rhombohedral ordered PbS0.5Se0.25Te0.25 [R3m]
functional: DFT (PBEsol)
remark: doubtful
reciprocal of the direction-averaged inverse hole effective mass: 0.106 m0

tetragonal Cd1 F4 Tl2 [I4/mmm]
functional: DFT (r2SCAN)
reciprocal of the direction-averaged inverse hole effective mass: 1.651 m0

orthorhombic Al3 As1 B1 P3 [Pmm2]
functional: optB86b-vdW
remark: doubtful
reciprocal of the direction-averaged inverse hole effective mass: 0.471 m0

tetragonal ordered Sc0.25In0.25Al0.5N [P-4m2]
functional: rSCAN
reciprocal of the direction-averaged inverse hole effective mass: 1.015 m0